Simulation summary

At the r2SCAN with semicore states level, a Ga atom (bonded to 4 O at 1.82 to 1.87 Å) (the higher in coupling of 2 such) in low-density a-InGaZnO4 (ρ = 5.53 g/cm³) (defect-free, quenched sample 8) (remark: such values missed their lab check; a learned potential made the glass) shows a nuclear quadrupole coupling constant C_Q of ⁷¹Ga of 16.3 MHz.